First-principles data

* KAg3CdC6N6 (space group P312, trigonal): MACE-MPA-0 (machine-learned potential) (remark: doubtful: it relaxed to a cell whose proportions differ from the given one's by over 8%) bulk modulus 26 GPa
* Pb3CdSe4 (space group I4/mmm, tetragonal): GFN1-xTB (tight binding) bulk modulus 79 GPa
* Ag2AuAl (space group P4/mmm, tetragonal): r²SCAN bulk modulus 118 GPa
* K2CaMn2Te4 (space group Cm, monoclinic): PET-OMat-S (machine-learned potential) bulk modulus 19 GPa
* Cr3IrN (space group Pm-3m, cubic): PET-OMat-S (machine-learned potential) bulk modulus 228 GPa
* VCo3Ge3Si (space group R3): PET-OMat-S (machine-learned potential) bulk modulus 156 GPa
* Pt5Cu7 (space group Cm, monoclinic): SevenNet-0 (machine-learned potential) bulk modulus 178 GPa
* TaNb2 (space group Fd-3m, cubic): PET-OMat-S (machine-learned potential) bulk modulus 178 GPa
* KTlBr2 (space group R-3m, rhombohedral): LDA bulk modulus 24 GPa
* Rh2Co (space group C2/m): PET-OMat-S (machine-learned potential) bulk modulus 165 GPa
* IrCo (space group Pm-3m, cubic), on the lattice of IrAl: r²SCAN bulk modulus 232 GPa
* AsFBr2 (space group Cm): r2SCAN+D3(BJ) bulk modulus 8 GPa
* ZrTi5AlSb2 (space group Amm2, orthorhombic): PET-OMAD-S (machine-learned potential) bulk modulus 111 GPa
* SrCu2SnSb2 (space group P-3m1): HSE06 bulk modulus 52 GPa
* W2CoPt2Ni (space group P4mm): r²SCAN bulk modulus 260 GPa
* Zr4Pt4SiGe3 (space group Pm, monoclinic): r²SCAN bulk modulus 184 GPa
* Tl8Al (space group I4/mmm, tetragonal): r²SCAN bulk modulus 33 GPa
* MgIn2N (space group P63/mmc): SevenNet-0 (machine-learned potential) bulk modulus 33 GPa
* AuAlGeSe4 (space group I-4, tetragonal): LDA bulk modulus 47 GPa
* CoGe2 (space group Cmce, orthorhombic): r²SCAN bulk modulus 145 GPa
* VMoFe2As4 (space group Pm): PET-OMat-S (machine-learned potential) bulk modulus 128 GPa
* Au3AgIn3Sb2 (space group I-4m2): PET-OMAD-S (machine-learned potential) bulk modulus 77 GPa
* Ca2CdO3 (space group Immm, orthorhombic), on the lattice of Ca2MgO3: r²SCAN bulk modulus 182 GPa
* CaB2S4 (space group Cccm, orthorhombic): PBEsol bulk modulus 53 GPa
* CdHg3Zn4Se8 (space group P3m1, trigonal): PBEsol bulk modulus 56 GPa
* rutile GeO2 (space group P42/mnm): PBEsol bulk modulus 231 GPa [lab value: bulk modulus = 257.6 GPa (rutile structure, 298 K, adiabatic)]
* Sr2Ca3Ni2 (space group C2/m): PBEsol bulk modulus 25 GPa
* Li4NpO5 (space group I4/m, tetragonal): BEEF-vdW bulk modulus 81 GPa
* ZnPtAg3 (space group Cm, monoclinic): PET-MAD-S 1.6 (machine-learned potential) bulk modulus 110 GPa
* Ir2PbGa2 (space group P6_3/mmc, hexagonal): PBEsol bulk modulus 134 GPa
* MoWCr10 (space group P-1, triclinic): PBEsol bulk modulus 281 GPa
* Nb3TiC2Ge2 (space group P3m1, trigonal): HSE06 bulk modulus 199 GPa